## tetragonal GaP [P42/mnm]
revTPSS results
remark: doubtful: it includes the strain energy of another functional's geometry
ΔE_f: -0.3 eV/atom
experimental value: GaP (sphalerite, F-43m): formation enthalpy -24.4 kcal/mol, or -0.529 eV/atom (298 K, dissociation pressure)

## rhombohedral Cs2Pb2O3 [R-3m]
MACE-MPA-0 (machine-learned potential) results
lowest q = 0 optical phonon frequency ν_opt (minus sign if imaginary): -48.66 cm⁻¹